DFT results

- K2MnF5 in C2/m: r2SCAN+U density 2.70 g/cm³, energy above competing phases 12 meV/atom; vs expt.: K2MnF5 (phase not stated): density = 2.985 g/cm³ (298 K)